Task: estimate the transition-state theory on HSE06-D3(BJ)//r2SCAN+rVV10 result for the reaction Si2H6(g) → SiH3* + SiH3* (dissociative adsorption) at two top atoms that surface each other across a trough (bare Si and bare Si) on otherwise H-covered Si(110) (1.25 nm² cell) (remark: r2SCAN+rVV10 missed its lab check on barriers; a barrierless path may exist).
Answer: base-10 logarithm of the per-site rate (s⁻¹, per free site) of barrier crossing from the gas at 1 Torr and 400 °C 1.8, base-10 logarithm of the per-site rate (s⁻¹, per free site) of barrier crossing from the gas at 1 Torr and 600 °C 2.0, base-10 logarithm of the per-site rate (s⁻¹, per free site) of barrier crossing from the gas at 1 Torr and 800 °C 2.2, base-10 logarithm of the per-site rate (s⁻¹, per free site) of barrier crossing from the gas at 1 Torr and 1000 °C 2.3, log10 of the surface reaction rate constant in s⁻¹, starting from the adsorbed state, at 400 °C 8.1 and log10 of the surface reaction rate constant in s⁻¹, starting from the adsorbed state, at 600 °C 8.8

Task: estimate the transition-state theory on HSE06-D3(BJ)//r2SCAN+rVV10 result for the etch step (*O)3Si(OH) + H2O(g) → (*O)2Si(OH)2 + *OH (H2O breaking the Si-O back bond, with a neighbouring group of the surface as the proton's relay) on amorphous SiO$_{2}$ with a free OH density of 1.4 nm⁻² (at the Si that starts bonded to O at 1.62, O at 1.64, O at 1.64 and O at 1.66 Å, whose 1.64 Å bond breaks, 1.45 nm² cell) (remark: r2SCAN+rVV10 missed its lab check on barriers; a higher saddle may lie on the way; one patch of a glass that a learned potential made; one site of one small amorphous model; other bonds change too; the surface is metastable, as it has a lower form).
Answer: log10 reaction rate (s⁻¹ per free site, from gas, 1 Torr, 250 °C) -10.1, log10 reaction rate (s⁻¹ per free site, from gas, 1 Torr, 600 °C) -5.7, log10 k (k in s⁻¹, reaction from the adsorbed state, 25 °C) -22.6, log10 k (k in s⁻¹, reaction from the adsorbed state, 250 °C) -7.8 and log10 k (k in s⁻¹, reaction from the adsorbed state, 600 °C) 0.0